At the r2SCAN with semicore states level, an In atom (bonded to 6 O at 2.07 to 2.63 Å) in amorphous InGaZnO_x (In/Ga/Zn molar ratio 2/1/1) (quenched sample no. 5, free of defects) (remark: such values missed their lab check, which had only other elements; a learned potential made the glass) shows a quadrupole coupling C_Q of ¹¹⁵In of -227 MHz.

At the HSE06 on r2SCAN geometries level, an In atom (neighbours O at 2.07, 2.09, 2.19, 2.20 and 2.21 Å; nearest metal In at 3.23 Å; 2.36 Å from the defect) at an O vacancy (charge +2; the missing O was bonded to 1 In, 2 Ga and 1 Zn; nearest metals Ga at 2.3 Å, In at 2.4 Å, Ga at 2.5 Å, Ga at 2.8 Å and Zn at 2.9 Å) in amorphous InGaZnO4 (remark: such values missed their lab check, which had only other elements; a learned potential made the glass) shows a quadrupole coupling C_Q of ¹¹⁵In of 313 MHz and a field-gradient asymmetry η of 0.21.

According to HSE06 on r2SCAN geometries, an In atom (bonded to 5 O at 2.04 to 2.33 Å) in amorphous InGaZnO_x (In/Ga/Zn molar ratio 10/1/1) (quenched sample no. 4, free of defects) (remark: such values missed their lab check, which had only other elements; a learned potential made the glass) has a quadrupole coupling C_Q of ¹¹⁵In of 186 MHz.

According to r2SCAN with semicore states, an In atom (bonded to 4 O at 2.04 to 2.19 Å) in amorphous InGaZnO_x (In/Ga/Zn molar ratio 3/1/2) (quenched sample no. 5, free of defects) (remark: such values missed their lab check, which had only other elements; a learned potential made the glass) has a quadrupole coupling C_Q of ¹¹⁵In of 318 MHz.

According to LAK on r2SCAN geometries, an In atom (with a share of the trapped electrons; neighbours O at 2.10, 2.27, 2.30, 2.39 and 2.47 Å; nearest metal In at 2.89 Å; 2.82 Å from the defect) at interstitial H (charge -1; as a hydroxyl; nearest metals Ga at 2.3 Å, Zn at 2.5 Å, Ga at 2.6 Å, In at 2.8 Å and In at 2.8 Å) in amorphous InGaZnO_x (In/Ga/Zn molar ratio 3/2/1) (remark: such values missed their lab check, which had only other elements; a learned potential made the glass; metals trap two of the electrons, and in HSE06 such forms are almost never as stable as charge +1; includes a lasting rearrangement of the glass) has a quadrupole coupling C_Q of ¹¹⁵In of -270 MHz and a field-gradient asymmetry η of 0.08.

At the LAK on r2SCAN geometries level, an In atom (bonded to 5 O at 2.05 to 2.35 Å) in amorphous In-Ga-Zn oxide (In:Ga:Zn = 4:2:3) (defect-free, quenched sample 6) (remark: such values missed their lab check, which had only other elements; a learned potential made the glass) shows a quadrupole coupling C_Q of ¹¹⁵In of -202 MHz.

At the r²SCAN level, an In atom (bonded to 5 O; 3.44 Å from the defect) at an O vacancy holding one H (charge -1; as H on metal; the missing O was bonded to 4 In; nearest metals Ga at 1.7 Å, In at 1.7 Å, In at 1.8 Å, In at 3.2 Å and Zn at 3.6 Å) in amorphous InGaZnO_x (In/Ga/Zn molar ratio 4/1/1) (remark: such values missed their lab check, which had only other elements; a learned potential made the glass; it may ionize in a larger cell; metals trap two of the electrons, and in HSE06 such forms are almost never as stable as charge +1) shows a quadrupole coupling C_Q of ¹¹⁵In of 169 MHz and a field-gradient asymmetry η of 0.71.

According to r²SCAN, an In atom (bonded to 5 O at 2.06 to 2.29 Å) in am-In₂O₃ (quenched sample no. 1, free of defects) (remark: such values missed their lab check, which had only other elements; a learned potential made the glass) has a quadrupole coupling C_Q of ¹¹⁵In of 381 MHz and a field-gradient asymmetry η of 0.74.

At the HSE06 on r2SCAN geometries level, an In atom (bonded to 6 O at 2.08 to 2.53 Å) in In-Ga-O in the amorphous phase (In:Ga at. ratio 3:1) (quenched sample no. 1, free of defects) (remark: such values missed their lab check, which had only other elements; a learned potential made the glass) shows a quadrupole coupling C_Q of ¹¹⁵In of 284 MHz.

At the r²SCAN level, an In atom (bonded to 6 O at 2.11 to 2.35 Å) in amorphous InGaZnO_x (In/Ga/Zn molar ratio 1/2/1) (quenched sample no. 1, free of defects) (remark: such values missed their lab check, which had only other elements; a learned potential made the glass) shows a quadrupole coupling C_Q of ¹¹⁵In of 207 MHz and a field-gradient asymmetry η of 0.39.

According to HSE06 on r2SCAN geometries, an In atom (bonded to 5 O; 3.60 Å from the defect) at interstitial H (charge -1; as H on metal; nearest metals Zn at 1.6 Å, Zn at 1.7 Å, In at 2.6 Å, In at 2.7 Å and In at 3.5 Å) in amorphous InGaZnO_x (In/Ga/Zn molar ratio 3/1/1) (remark: such values missed their lab check, which had only other elements; a learned potential made the glass; usually not the lowest form at this charge; includes a lasting rearrangement of the glass) has a quadrupole coupling C_Q of ¹¹⁵In of -295 MHz.